DFT results

LAK predicts that calcium platinum silicide (CaPtSi) (Pnma) (r2SCAN structure, axes b < a < c) has a ballistic conductance per area (across the (111) plane) of 0.507 ×10¹⁵ S/m².